Calculated properties

When TlMnBr4 (R-3) is calculated with r2SCAN, the calculated density is 5.00 g cm⁻³, the formation energy with respect to competing phases is 47 meV per atom and the energy of cohesion is 2.72 eV per atom.
We ran r²SCAN+U on MnNpF6 (I4/m) and found that its calculated density is 4.39 g cm⁻³.